compound	space group	system	functional	result
Ta2NbSi6(001) surface	C222	slab thickness = 13.2 Å	PBE	mean nearest-neighbor separation 2.593 Å; film thickness measured between the outermost atomic centers 11.19 Å; shortest interatomic distance 2.544 Å
K2PbSiTe4	C2/m	(010) surface, 6.3 Å film	PBE	mean nearest-neighbor separation 2.899 Å; film thickness measured between the outermost atomic centers 5.301 Å; shortest interatomic distance 2.482 Å
4H-silver(0001) surface	-	slab thickness = 7.0 Å	PBEsol	mean nearest-neighbor separation 2.846 Å; film thickness measured between the outermost atomic centers 4.627 Å; shortest interatomic distance 2.846 Å
InGaNSb	R3m	(11-20) surface, 3.9 Å film	PBEsol	mean nearest-neighbor separation 2.093 Å; film thickness measured between the outermost atomic centers 3.156 Å; shortest interatomic distance 1.853 Å
beta-cobalt(001) surface	-	slab thickness = 15.7 Å	PBEsol	mean nearest-neighbor separation 2.437 Å; film thickness measured between the outermost atomic centers 13.80 Å; shortest interatomic distance 2.413 Å
In3P2As(100) surface	I-4m2	slab thickness = 4.3 Å	PBE	mean nearest-neighbor separation 2.535 Å; shortest interatomic distance 2.508 Å
Cd3F2Br4(100) surface	I4/mmm	slab thickness = 4.1 Å	PBE	mean nearest-neighbor separation 2.419 Å; film thickness measured between the outermost atomic centers 3.685 Å; shortest interatomic distance 1.959 Å
Sn2S3Se	P2_1/m	2D sheet, 2 monolayers	r2SCAN+D3(BJ)	mean nearest-neighbor separation 2.583 Å; geometric thickness (center to center of the outermost atoms) 9.361 Å; average interlayer spacing 6.075 Å
Hg2SeTe(11-20) surface	P3m1	slab thickness = 6.6 Å	LDA	mean nearest-neighbor separation 2.631 Å; film thickness measured between the outermost atomic centers 4.937 Å; shortest interatomic distance 2.571 Å
BeTa2	I4/mcm	(101) surface, 7.5 Å film	PBEsol	mean nearest-neighbor separation 2.444 Å; film thickness measured between the outermost atomic centers 6.032 Å; shortest interatomic distance 2.349 Å
CoPt2NiSi2(11-20) surface	R3m	slab thickness = 3.9 Å	PBE	mean nearest-neighbor separation 2.268 Å; film thickness measured between the outermost atomic centers 2.552 Å; shortest interatomic distance 2.203 Å
niobium carbide	-	(001) thin film, thickness ≈ 11 Å, V substituted for the outermost Nb	PBE	mean nearest-neighbor separation 2.110 Å; geometric thickness (center to center of the outermost atoms) 8.840 Å; nearest-neighbour distance from a substitution site to the rest of the slab 1.977 Å
wurtzite AlP	P63mc	(10-10) surface, 13.4 Å film	r2SCAN	mean nearest-neighbor separation 2.331 Å; film thickness measured between the outermost atomic centers 11.52 Å; shortest interatomic distance 2.245 Å
TiSnSe4	P21/m	sheet, 1 layer	PBE+D3(BJ)	mean nearest-neighbor separation 2.587 Å; geometric thickness (center to center of the outermost atoms) 3.259 Å; a 3.679 Å; unit cell dimension b 12.82 Å
niobium disilicide	-	(0001) thin film, thickness ≈ 9 Å, Ti substituted for the outermost Nb	PBEsol	mean nearest-neighbor separation 2.559 Å; geometric thickness (center to center of the outermost atoms) 6.588 Å; nearest-neighbour distance from a substitution site to the rest of the slab 2.559 Å
TiAl3-type TaPd3(100) surface	-	slab thickness = 7.9 Å	PBE	mean nearest-neighbor separation 2.659 Å; film thickness measured between the outermost atomic centers 5.973 Å; shortest interatomic distance 2.634 Å